NaHg2InS4 in I-42m by r2SCAN+rVV10 shifted to the HSE06 gap => calculated onset above band gap 0.10 eV, onset of direct absorption at 10 per μm 2.74 eV, direct absorption at 589 nm 5.9 per μm, efficiency of an ideal solar cell 0.5 μm thick by direct absorption 28.0 %